gaseous WClBr3⁻, quartet, anion of: tribromochlorotungsten; r2SCAN-D4//ωB97X-D3(BJ) (remark: the doublet is spin-contaminated, so the true gap may differ much); electronic energy difference E(doublet) − E(quartet) 0.31 eV
Cl atom loss from gaseous GeF$_2$Cl$_2$ to form GeF$_2$Cl; r2SCAN-D4//ωB97X-D3(BJ) (remark: not checked against measurements); bond cleavage energy at 0 K 3.85 eV
dissociation of aqueous [Si(C$_4$H$_5$O$_6$)(OH)$_3$] into H⁺ and [Si(C$_4$H$_4$O$_6$)(OH)$_3$]⁻, ligand, in any protonation state: L-tartrate; LC-ωPBE-D3(BJ)/SMD//B3LYP-D4 with no outer waters and a literature proton hydration energy (remark: the same calculation in ωB97M-V/SMD missed its lab check; the method's mean absolute error on like measurements is 4.1 log units); negative base-10 logarithm of the acid dissociation constant at 25 °C 1.7
amorphous oxide with a metal composition of In:Ga:Zn = 2:2:1, O atom (bonded to 2 In, 1 Ga and 1 Zn at 1.83 to 2.42 Å), sample 5, generated by quenching, no defect introduced; DFT-r2SCAN (remark: such values missed their lab check; a learned potential made the glass); ¹⁷O quadrupole coupling C_Q (eQV_zz/h) 2.88 MHz; EFG asymmetry parameter η 0.27
gas-phase reaction Fe(C6H6)(chd) → Fe(C6H6) + chd, chd: 1,3-cyclohexadiene; r2SCAN-D4//PBE0-D3(BJ) (remark: not checked against measurements; the functionals disagree widely); BDE_298 269.5 kJ/mol
AbC AcB-stacked antiparallel bilayer SnS$_2$, out-of-plane pressure of 2 GPa, stacking labeled bottom to top, anions in uppercase; rev-vdW-DF2 (remark: not checked against measurements); calculated band gap 1.27 eV
a-InGaZnO$_4$ (cooling rate 3 K/ps), Ga atom (bonded to 5 O at 1.83 to 2.10 Å), sample 7, generated by quenching, no defect introduced; DFT-r2SCAN (remark: such values missed their lab check; a learned potential made the glass); C_Q(⁷¹Ga) -7.3 MHz; EFG asymmetry parameter η 0.53
single substitutional Ti impurity in the surface plane of Cu(111); rev-vdW-DF2; h_Ti above the clean-surface top atomic plane 0.16 Å; Ti displacement from the ideal lattice site 0.16 Å; shortest Ti–Cu distance 2.57 Å; Bader net atomic charge Q(Ti) 1.17 e; maximum relaxation distance of any host atom 0.03 Å